First-principles data

We ran HSE06 hybrid DFT on PdAuAl2 [C2/m] and found that its calculated band gap is 0.00 eV.
When Na3MoO4 [I-42m] (on the lattice of Na3CrO4) is calculated with HSE06 hybrid DFT, the calculated band gap is 2.18 eV.
When Sn2IrCa [Cmcm] (shear strain of +4.5% between the [010] and [001] directions) is calculated with DFT-LDA, the calculated band gap is 0.00 eV.
We ran HSE12s on nickel perrhenate [P-3] (collinear up-up-down state) and found that its calculated band gap is 5.05 eV.
When GaAl [R-3m] is calculated with DFT-LDA, the calculated band gap is 0.00 eV.
When VZr2Hf3N6 [P3m1] (under biaxial strain of +2% in the (0001) plane, other dimensions fixed) is calculated with DFT (PBEsol), the calculated band gap is 0.00 eV.
When AlMg2SbN4 [Pmn2_1] (uniaxial strain ∥ [001]: +1.5%) is calculated with DD-PBE0, the calculated band gap is 3.32 eV.
We ran HSE06+D3 on CH4N2Se [P2_12_12] (at p = 2 GPa) and found that its calculated band gap is 3.37 eV.